When a surface O atom (bonded to 2 La, and to Ta of the adsorbate; level with the adsorbate-free surface's top heavy atom) beside the adsorbed product of the step O-Ta(NMe2)4* + H2O → O-Ta(NMe2)3(OH)* + HNMe2 (earlier: Ta(NMe2)5 binds at O-H and loses NMe2 as HNMe2) on hydroxylated hexagonal La2O3(0001) (10.0 OH/nm²) (θ = 0.83 nm⁻²) is calculated with PBEsol ΔSCF on r²SCAN+rVV10 geometries (remark: its lab check passed, but had no case like this; one of several forms of this termination; the surface is metastable, as it has a lower form; the substrate's O line converged slowly; the product may have lower forms; a little less sure, as it converged slowly), the binding energy offset of the oxygen 1s photoemission peak from the substrate's own peak is 0.60 eV.